{"formula": "Ca4AgZn3", "sg": "R-3m", "xc": "r²SCAN", "imaginary part of the interband dielectric function at 0.5 eV": 56, "imaginary part of the interband dielectric function at 0.75 eV": 12, "imaginary part of the interband dielectric function at 1 eV": 5.9, "imaginary part of the interband dielectric function at 1.25 eV": 4.0, "imaginary part of the interband dielectric function at 1.5 eV": 3.4, "imaginary part of the interband dielectric function at 2 eV": 5.1}
{"formula": "Ga1 In2 Ir2 Ni1 Ti3", "sg": "Amm2", "xc": "r²SCAN", "imaginary part of the interband dielectric function at 3 eV": 20, "imaginary part of the interband dielectric function at 5 eV": 10}
{"formula": "HfZr3Se6", "sg": "C2/m", "xc": "r²SCAN", "imaginary part of the interband dielectric function at 3 eV": 4.0, "imaginary part of the interband dielectric function at 5 eV": 8.6}
{"formula": "Cu1 Sc1 Se4 Zr1", "sg": "Imma", "xc": "r²SCAN", "imaginary part of the interband dielectric function at 0.5 eV": 2.7, "imaginary part of the interband dielectric function at 0.75 eV": 2.3, "imaginary part of the interband dielectric function at 1 eV": 2.2, "imaginary part of the interband dielectric function at 1.25 eV": 2.9, "imaginary part of the interband dielectric function at 1.5 eV": 4.5, "imaginary part of the interband dielectric function at 2 eV": 13}
{"formula": "Au1 Ba2 In4 Zn3", "sg": "P4̄m2", "xc": "r²SCAN", "imaginary part of the interband dielectric function at 0.5 eV": 53, "imaginary part of the interband dielectric function at 0.75 eV": 29, "imaginary part of the interband dielectric function at 1 eV": 25, "imaginary part of the interband dielectric function at 1.25 eV": 23, "imaginary part of the interband dielectric function at 1.5 eV": 25, "imaginary part of the interband dielectric function at 2 eV": 16}
{"formula": "Co1 Pt2 Zn1", "sg": "Pmmm", "xc": "r²SCAN", "imaginary part of the interband dielectric function at 3 eV": 17, "imaginary part of the interband dielectric function at 5 eV": 6.6}
{"formula": "Ag1 Al2 Ga2", "sg": "R3̄m", "xc": "r²SCAN", "imaginary part of the interband dielectric function at 0.5 eV": 224, "imaginary part of the interband dielectric function at 0.75 eV": 121, "imaginary part of the interband dielectric function at 1 eV": 96, "imaginary part of the interband dielectric function at 1.25 eV": 78, "imaginary part of the interband dielectric function at 1.5 eV": 44, "imaginary part of the interband dielectric function at 2 eV": 20}
{"formula": "YZr5N6", "sg": "C2/m", "xc": "r²SCAN", "imaginary part of the interband dielectric function at 3 eV": 0.74, "imaginary part of the interband dielectric function at 5 eV": 5.0}
{"formula": "Sb1 Te2 Y3", "sg": "P3̄m1", "xc": "r2SCAN+rVV10", "imaginary part of the interband dielectric function at 3 eV": 6.7, "imaginary part of the interband dielectric function at 5 eV": 8.9}
{"formula": "Chevrel-phase AgMo₆Se₈", "xc": "r²SCAN", "imaginary part of the interband dielectric function at 0.5 eV": 27, "imaginary part of the interband dielectric function at 0.75 eV": 10, "imaginary part of the interband dielectric function at 1 eV": 5.5, "imaginary part of the interband dielectric function at 1.25 eV": 5.0, "imaginary part of the interband dielectric function at 1.5 eV": 3.5, "imaginary part of the interband dielectric function at 2 eV": 11}
{"formula": "Ca2PdZn6", "sg": "P-3m1", "xc": "r²SCAN", "imaginary part of the interband dielectric function at 0.5 eV": 113, "imaginary part of the interband dielectric function at 0.75 eV": 61, "imaginary part of the interband dielectric function at 1 eV": 43, "imaginary part of the interband dielectric function at 1.25 eV": 37, "imaginary part of the interband dielectric function at 1.5 eV": 33, "imaginary part of the interband dielectric function at 2 eV": 15}
{"formula": "As1 Te5 Zr4", "sg": "C2/m", "xc": "r2SCAN+rVV10", "imaginary part of the interband dielectric function at 3 eV": 7.7, "imaginary part of the interband dielectric function at 5 eV": 9.3}
{"formula": "Pt3 Rh1 Sb4 Sr2", "sg": "P4̄m2", "xc": "r²SCAN", "imaginary part of the interband dielectric function at 0.5 eV": 39, "imaginary part of the interband dielectric function at 0.75 eV": 34, "imaginary part of the interband dielectric function at 1 eV": 28, "imaginary part of the interband dielectric function at 1.25 eV": 24, "imaginary part of the interband dielectric function at 1.5 eV": 18, "imaginary part of the interband dielectric function at 2 eV": 10}
{"formula": "Ir2 Mg2 Pd1 Zn5", "sg": "P4/mbm", "xc": "r²SCAN", "imaginary part of the interband dielectric function at 0.5 eV": 93, "imaginary part of the interband dielectric function at 0.75 eV": 60, "imaginary part of the interband dielectric function at 1 eV": 33, "imaginary part of the interband dielectric function at 1.25 eV": 27, "imaginary part of the interband dielectric function at 1.5 eV": 20, "imaginary part of the interband dielectric function at 2 eV": 12}
{"formula": "Ag1 In3 Ti4", "sg": "I4/mmm", "xc": "r²SCAN", "imaginary part of the interband dielectric function at 0.5 eV": 27, "imaginary part of the interband dielectric function at 0.75 eV": 43, "imaginary part of the interband dielectric function at 1 eV": 41, "imaginary part of the interband dielectric function at 1.25 eV": 28, "imaginary part of the interband dielectric function at 1.5 eV": 24, "imaginary part of the interband dielectric function at 2 eV": 19}
{"formula": "Hf2 Mg1 Zn6", "sg": "P6/mmm", "xc": "r²SCAN", "imaginary part of the interband dielectric function at 3 eV": 14, "imaginary part of the interband dielectric function at 5 eV": 8.0}